HSE06 ΔSCF on r2SCAN+rVV10 geometries run on amorphous SiO2 with 4.1 OH per nm², F atom (bonded to Hf; one of 4 alike) of intact adsorbed HfF4, coverage 0.69 per nm² (remark: its lab check passed, but had no case like this; one small patch, and a learned potential made the glass; the surface is metastable, as it has a lower form) finished: F 1s XPS peak position on a binding-energy scale zeroed at the adsorbate-free surface's vacuum level and calibrated with one measured line = 690.54 eV
HSE06 ΔSCF on r2SCAN+rVV10 geometries run on β-Si3N4(0001) with 6.0 NH2 and 6.0 NH per nm², F atom (bonded to W; one of 6 alike) of intact adsorbed WF6, coverage 0.67 per nm² (remark: its lab check passed, but had no case like this; less sure, as electrons probably drifted into a level that the hole pulls down) finished: F 1s XPS peak position on a binding-energy scale zeroed at the adsorbate-free surface's vacuum level and calibrated with one measured line = 689.65 eV
PBEsol ΔSCF on HSE06 geometries run on SiO₂-covered Si(001), added F atom (bonded to 1 Si at 1.59 Å; at the interface) at a Si dangling bond (backed by two Si and one O) with added F (charge 0; 0.7 Å into the Si from the interface) in a stack (remark: atoms' shifts narrowly missed their lab check; one small model of the interface) finished: F 1s peak position in binding energy (zero at the Si VBM, one-point experimental calibration) = 685.69 eV
HSE06 ΔSCF on r2SCAN+rVV10 geometries run on Si(111) surface with each outermost Si atom capped by one H atom, F atom (bonded to Si of the surface) of reacted NF3 (split into F2N (on Si) and F (on Si)), coverage 0.87 per nm² (remark: other products may be lower) finished: F 1s XPS peak position on a binding-energy scale zeroed at the adsorbate-free surface's vacuum level and calibrated with one measured line = 690.32 eV
PBEsol ΔSCF on r2SCAN+rVV10 geometries run on gaseous nitrosyl fluoride (FNO), F atom (bonded to N), isolated molecule finished: F 1s BE (vs. E_vac, one-point calibration to experiment) = 691.97 eV, F 1s core-level shift with respect to H-bound F in gaseous HF = -2.34 eV
RPBE ΔSCF on r2SCAN+rVV10 geometries run on bare (110) face of RuAl, F atom (bonded to C; one of 6 alike) of intact adsorbed hexafluoroacetylacetone (enol), coverage 1.00 per nm² (remark: its lab check passed, but had no case like this) finished: BE(F 1s) relative to the Fermi edge with single-line experimental calibration = 687.38 eV
PBEsol ΔSCF on r2SCAN+rVV10 geometries run on TiN(111), with a full layer of O in the places of the next N, and H on one O in three, F atom (bonded to Ti of the surface; accepting an H bond from O) of reacted NF3 (split into F2N (on Ti) and F (on Ti)), coverage 1.08 per nm² (remark: its lab check passed, but had no case like this; an idealized termination; other products may be lower) finished: BE(F 1s) relative to the Fermi edge with single-line experimental calibration = 684.53 eV
PBEsol ΔSCF on r2SCAN+rVV10 geometries run on fluorinated (111)-oriented bixbyite Y₂O₃ surface with 3.1 μ-F per nm², surface F atom (bonded to 2 Y; level with the surface's top heavy atom; one of 2 alike) (remark: its lab check passed, but had no case like this) finished: F 1s BE (vs. E_vac, one-point calibration to experiment) = 689.06 eV
r2SCAN ΔSCF on r2SCAN+rVV10 geometries run on Ru(0001) with 1 ML of H in fcc sites, F atom (bonded to Ru of the surface; F-surface Ru 2.10 Å) of reacted ClF3 (split into ClF2 (on Ru) and F (on Ru)), coverage 0.99 per nm² (remark: its lab check passed, but had no case like this; other products may be lower) finished: BE(F 1s) relative to the Fermi edge with single-line experimental calibration = 682.49 eV
PBEsol ΔSCF on r2SCAN+rVV10 geometries run on bare a-InGaZnO₄, F atom (in C5HF6O2; bonded to C; one of 6 alike) of reacted hexafluoroacetylacetone (enol) (split into C5HF6O2 (on In and Zn) and H (on O)), coverage 0.86 per nm² (remark: its lab check passed, but had no case like this; one small patch, and a learned potential made the glass; other products may be lower) finished: F 1s XPS peak position on a binding-energy scale zeroed at the adsorbate-free surface's vacuum level and calibrated with one measured line = 693.61 eV
r2SCAN ΔSCF on r2SCAN+rVV10 geometries run on clean m-HfO₂(-111), F atom (bonded to Mo; F-Mo 1.82 Å; one of 2 alike) of intact adsorbed MoF6, coverage 0.76 per nm² (remark: its lab check passed, but had no case like this; at best metastable, as a reacted form is lower; less sure, as electrons probably drifted into a level that the hole pulls down) finished: F 1s XPS peak position on a binding-energy scale zeroed at the adsorbate-free surface's vacuum level and calibrated with one measured line = 690.90 eV
HSE06 ΔSCF on r2SCAN+rVV10 geometries run on fluorinated α-Al₂O₃(0001) surface with 15.3 bridging F atoms per nm², surface F atom (bonded to Si of the adsorbate; 2.2 Å above the adsorbate-free surface's top heavy atom) beside reacted SiH2 (turned into FH2Si (with F from the slab, on Al)), coverage 0.73 per nm² (remark: its lab check passed, but had no case like this; other products may be lower) finished: F 1s XPS peak position on a binding-energy scale zeroed at the adsorbate-free surface's vacuum level and calibrated with one measured line = 691.22 eV
PBEsol ΔSCF on r2SCAN+rVV10 geometries run on Mo(110), with half a layer of O in threefold hollows (2×1), F atom (bonded to 3 Mo of the surface) of the adsorbed product of the step WF6 → WF5* + F*, coverage 0.89 per nm² (remark: its lab check passed, but had no case like this; the product may have lower forms) finished: BE(F 1s) relative to the Fermi edge with single-line experimental calibration = 684.46 eV
HSE06 ΔSCF on r2SCAN+rVV10 geometries run on bare (100) face of MgO, F atom (bonded to Si, and to Mg of the surface; one of 4 alike) of intact adsorbed SiF4, coverage 0.71 per nm² (remark: its lab check passed, but had no case like this) finished: F 1s XPS peak position on a binding-energy scale zeroed at the adsorbate-free surface's vacuum level and calibrated with one measured line = 691.10 eV
RPBE ΔSCF on r2SCAN+rVV10 geometries run on clean (010)-oriented NiSi surface (Pnma convention, b shorter than a and c), F atom (bonded to Mo; 4.3 Å above the adsorbate-free surface's top heavy atom; one of 2 alike) of intact adsorbed MoF6, coverage 0.89 per nm² (remark: its lab check passed, but had no case like this; the thin slab distorts; the surface is metastable, as it has a lower form; partly dissociated, with a bond stretched by over 18%; at best metastable, as a reacted form is lower; a charge-transfer final state, so the main line may lie higher) finished: BE(F 1s) relative to the Fermi edge with single-line experimental calibration = 683.99 eV
HSE06 ΔSCF on r2SCAN+rVV10 geometries run on clean m-ZrO₂(-111), F atom (bonded to Zr of the surface) of reacted HF (split into F (on Zr) and H (on O)), coverage 0.75 per nm² (remark: its lab check passed, but had no case like this; other products may be lower) finished: F 1s XPS peak position on a binding-energy scale zeroed at the adsorbate-free surface's vacuum level and calibrated with one measured line = 688.93 eV
PBEsol ΔSCF on r2SCAN+rVV10 geometries run on pristine W(110), F atom (bonded to 2 W of the surface) of reacted SiF4 (split into F3Si (on W) and F (on W)), coverage 0.88 per nm² (remark: its lab check passed, but had no case like this; other products may be lower) finished: BE(F 1s) relative to the Fermi edge with single-line experimental calibration = 684.32 eV
r2SCAN ΔSCF on r2SCAN+rVV10 geometries run on adsorbate-free CoSi₂(111) cut to expose an intact Si-Co-Si sandwich layer, F atom (in F3S; bonded to S; one of 3 alike) of reacted SF6 (split into F3S (on Co) and 3 × F (on Si)), coverage 0.91 per nm² (remark: its lab check passed, but had no case like this; other products may be lower) finished: BE(F 1s) relative to the Fermi edge with single-line experimental calibration = 686.39 eV
r2SCAN ΔSCF on r2SCAN+rVV10 geometries run on fluorinated anatase TiO2(001), with 4.7 terminal F per nm², surface F atom (bonded to Ti; level with the surface's top heavy atom; one of 6 alike) (remark: its lab check passed, but had no case like this; the real surface's full reconstruction is left out) finished: F 1s BE (vs. E_vac, one-point calibration to experiment) = 690.61 eV
PBEsol ΔSCF on HSE06 geometries run on SiO2 on 4H-SiC(1-100), added F atom (bonded to 1 Si at 1.59 Å; 1.2 Å into the amorphous SiO2 from the interface) at a Si dangling bond (backed by three C) with added F (charge 0; 0.5 Å into the amorphous SiO2 from the interface) in a stack (remark: atoms' shifts narrowly missed their lab check; one small model of the interface) finished: BE(F 1s) from the valence-band edge E_V of 4H-SiC after calibration against a single measured line = 684.78 eV
PBEsol ΔSCF on r2SCAN+rVV10 geometries run on bare C54-TiSi2(001), F atom (in F4Mo; bonded to Mo; one of 2 alike) of reacted MoF6 (split into F4Mo (on Si and Ti) and 2 × F (on Ti)), coverage 0.64 per nm² (remark: its lab check passed, but had no case like this; the thin slab distorts; the surface is metastable, as it has a lower form; other products may be lower) finished: BE(F 1s) relative to the Fermi edge with single-line experimental calibration = 683.86 eV
PBEsol ΔSCF on r2SCAN+rVV10 geometries run on pristine Cu(111), F atom (bonded to I, and to Cu of the surface; F-I 2.01 Å, F-surface Cu 2.27 Å; one of 2 alike) of intact adsorbed IF5, coverage 1.14 per nm² (remark: its lab check passed, but had no case like this; partly dissociated, with a bond stretched by over 18%) finished: BE(F 1s) relative to the Fermi edge with single-line experimental calibration = 683.69 eV
HSE06 ΔSCF run on amorphous HfO2 on amorphous InGaZnO4, added F atom (bonded to 2 Hf at 2.04 to 2.11 Å with an angle of 131°; 2.4 Å into the amorphous HfO2 from the interface) at an O vacancy with added 2 F (charge 0; 0.8 Å into the amorphous HfO2 from the interface) in a stack (remark: atoms' shifts narrowly missed their lab check; one small model of the interface; includes a wider rearrangement of the stack; atoms move off their sites) finished: XPS binding energy of F 1s from the valence-band edge of amorphous InGaZnO₄, with single-line calibration to experiment = 681.90 eV
PBEsol ΔSCF on r2SCAN+rVV10 geometries run on structurally distorted (100)-oriented cubic TaN with a bare surface, F atom (bonded to Ta of the surface; F-surface Ta 1.91 Å; one of 2 alike) of reacted NF3 (split into N (on Ta) and 3 × F (on Ta)), coverage 0.65 per nm² (remark: its lab check passed, but had no case like this; the thin slab distorts; the surface is metastable, as it has a lower form; the slab is probably too thin, so it may be 0.4 eV off; other products may be lower) finished: BE(F 1s) relative to the Fermi edge with single-line experimental calibration = 684.12 eV
r2SCAN ΔSCF on r2SCAN+rVV10 geometries run on bare NiAl(110), F atom (bonded to Al of the surface) of reacted NF3 (split into N (on Al and Ni) and 3 × F (on Al)), coverage 1.08 per nm² (remark: its lab check passed, but had no case like this; other products may be lower) finished: BE(F 1s) relative to the Fermi edge with single-line experimental calibration = 683.48 eV
PBEsol ΔSCF on r2SCAN+rVV10 geometries run on pristine Al(111), F atom (bonded to Al of the surface) of reacted WF6 (split into F5W (on Al) and F (on Al)), coverage 0.91 per nm² (remark: its lab check passed, but had no case like this; other products may be lower) finished: BE(F 1s) relative to the Fermi edge with single-line experimental calibration = 683.73 eV
PBEsol ΔSCF on HSE06 geometries run on amorphous Al2O3 on β-Ga2O3(-201), added F atom (bonded to 2 Al at 1.83 to 1.85 Å with an angle of 131°; 0.9 Å into the amorphous Al2O3 from the interface) at an O vacancy with added F (charge +1; 0.9 Å into the amorphous Al2O3 from the interface) in a stack (remark: atoms' shifts narrowly missed their lab check; one small model of the interface; the glass has partly ordered) finished: core-level F 1s binding energy (from the valence band maximum of β-Ga2O3, calibrated to one measured line) = 685.81 eV
PBEsol ΔSCF on r2SCAN+rVV10 geometries run on pristine Rh(111), F atom (bonded to S, and to Rh of the surface; one of 2 alike) of intact adsorbed SF4, coverage 1.01 per nm² (remark: its lab check passed, but had no case like this) finished: BE(F 1s) relative to the Fermi edge with single-line experimental calibration = 683.94 eV
r2SCAN ΔSCF on r2SCAN+rVV10 geometries run on Ir(111) with a quarter monolayer of O adsorbed at fcc hollows in a (2×2) pattern, F atom (bonded to B; one of 2 alike) of intact adsorbed BF3, coverage 0.98 per nm² (remark: its lab check passed, but had no case like this; a bond of the surface opens) finished: BE(F 1s) relative to the Fermi edge with single-line experimental calibration = 684.60 eV
RPBE ΔSCF on r2SCAN+rVV10 geometries run on gaseous carbon tetrafluoride (CF4), F atom (bonded to C; one of 4 alike), isolated molecule finished: F 1s BE (vs. E_vac, one-point calibration to experiment) = 695.15 eV, F 1s core-level shift with respect to H-bound F in gaseous HF = 0.84 eV
r2SCAN ΔSCF on r2SCAN+rVV10 geometries run on AlN(10-10), with one F on each top Al and one H on each top N, surface F atom (bonded to Al, and to Hf of the adsorbate; level with the adsorbate-free surface's top heavy atom; one of 2 alike) beside intact adsorbed HfCl4, coverage 1.08 per nm² (remark: its lab check passed, but had no case like this) finished: F 1s XPS peak position on a binding-energy scale zeroed at the adsorbate-free surface's vacuum level and calibrated with one measured line = 692.39 eV
r2SCAN ΔSCF on r2SCAN+rVV10 geometries run on fluorinated hexagonal La2O3(0001), with 15.0 F per nm², surface F atom (bonded to 2 La; 0.1 Å below the surface's top heavy atom; one of 3 alike) (remark: its lab check passed, but had no case like this; one of several forms of this termination; the surface is metastable, as it has a lower form; a little less sure, as it converged slowly) finished: F 1s BE (vs. E_vac, one-point calibration to experiment) = 689.51 eV